First-principles data

A freestanding sheet of HfSn2S6 (ε_biax = +4.8% in plane) was studied in PBEsol (remark: doubtful), where its hole mass (harmonic mean over directions) equals 1.446 m_e.